Calculated properties

cesium tin lead iodide (Cs₃SnPb₂I₉) (space group P-3m1); r2SCAN; atomic volume 50 Å3/atom
hexagonal close-packed Pb, (0001) slab, 14.6 Å thick film; EAM (force field); surface formation energy 0.3 J/m^2 [lab value: Pb (Fm-3m): mean surface energy = 0.56 J/m² (generally measured just below melting point)]